Simulation summary

Sn (100) on top of Mo (110) / r2SCAN+rVV10 / work of separation 3.21 J/m² / shortest distance across 2.82 Å / contact potential -0.539 eV
CaZn$_2$As$_2$ (0001) on top of rhombohedral InSe (0001) / r2SCAN+rVV10 / work of separation 0.466 J/m² / shortest distance across 2.71 Å / interface dipole 0.166 eV
P42/mnm MnO2(100) on Pm-3m BaSnO3(100) / r2SCAN+rVV10 / work of separation 1.45 J/m² / shortest distance across 1.92 Å / interface dipole 1.78 eV
P42/nmc ZrO2(101) on P63/mmc WS2(0001) / r2SCAN+rVV10 / work of separation 0.349 J/m² / shortest distance across 2.91 Å / interface dipole 0.0139 eV
MgMoN$_2$ (10-12) on top of Ga$_2$AsP (100) [zincblende (110)] / r2SCAN+rVV10 / work of separation 1.42 J/m² / shortest distance across 1.64 Å / interface dipole 0.440 eV
Cmcm Ta3N5(001) on P-3m1 MgBr2(0001) / r2SCAN+rVV10 / work of separation 0.295 J/m² / shortest distance across 3.16 Å / interface dipole 0.677 eV
Nb$_3$Sn (100) on top of Y$_2$Ti$_2$O$_7$ (100) / r2SCAN+rVV10 (remark: this method failed a lab check: work of separation) / work of separation 2.50 J/m²
rhombohedral KHoS2(0001) with an orthorhombic Ag2BaSnSe4(010) overlayer / r2SCAN+rVV10 / work of separation 0.250 J/m² / shortest distance across 3.32 Å / interface dipole 2.13 eV
GaP (110) on top of RbSmO$_2$ (10-14) / r2SCAN+rVV10 / work of separation 0.641 J/m² / shortest distance across 1.85 Å / interface dipole 2.09 eV
KAs (001) on top of FeF$_2$ (110), lattice match 3 / r2SCAN+rVV10 / work of separation 0.768 J/m² / shortest distance across 2.45 Å / interface dipole -2.56 eV
Li (110) on top of WC (10-10), lattice match 4 / r2SCAN+rVV10 / work of separation 2.71 J/m² / shortest distance across 2.04 Å / contact potential -2.10 eV
Nb$_{21}$S$_8$ (110) on top of SrH$_2$ (001) / r2SCAN+rVV10 (remark: this method failed a lab check: work of separation) / work of separation 1.60 J/m²
HfN (100) on top of cubic GaN (100) / r2SCAN+rVV10 (remark: this method failed a lab check: work of separation) / work of separation 4.22 J/m²
hexagonal C (0001) on top of TbN (100) / r2SCAN+rVV10 (remark: this method failed a lab check: work of separation) / work of separation 0.491 J/m²
CaS (100) on top of CuInSe$_2$ (110) / r2SCAN+rVV10 / work of separation 0.569 J/m² / shortest distance across 2.33 Å / interface dipole -1.45 eV
Pt$_6$Si$_5$ (001) on top of BeS (110), lattice match 3 / r2SCAN+rVV10 (remark: this method failed a lab check: work of separation) / work of separation 0.821 J/m²
Y$_2$SiO$_5$ (10-1) on top of HgCdO$_2$ (100) / r2SCAN+rVV10 / work of separation 1.23 J/m² / shortest distance across 2.27 Å / interface dipole -0.0461 eV
GeS (100) on top of AgGaSe$_2$ (110) / r2SCAN+rVV10 / work of separation 0.287 J/m² / shortest distance across 2.69 Å / interface dipole -0.292 eV
R3m KNO3(11-20) on Fm-3m BaSe(100) / r2SCAN+rVV10 / work of separation 0.348 J/m² / shortest distance across 2.75 Å / interface dipole -0.334 eV
cubic La (100) on top of NiSi (001) / r2SCAN+rVV10 / work of separation 3.11 J/m² / shortest distance across 2.87 Å / contact potential -2.01 eV
InGaO$_3$ (0001) on top of GaSe (0001) [P6$_3$/mmc] / r2SCAN+rVV10 / work of separation 0.273 J/m² / shortest distance across 3.17 Å / interface dipole -0.782 eV
NdSF (001) on top of Si (100) / r2SCAN+rVV10 / work of separation 1.09 J/m² / shortest distance across 2.32 Å / interface dipole -0.425 eV
Al (100) on top of VB$_2$ (10-11) / r2SCAN+rVV10 / work of separation 2.64 J/m² / shortest distance across 2.19 Å / contact potential -0.447 eV
Y$_2$SiO$_5$ (10-1) on top of ZrGeO$_4$ (112) / r2SCAN+rVV10 / work of separation 1.62 J/m² / shortest distance across 1.75 Å / interface dipole -0.634 eV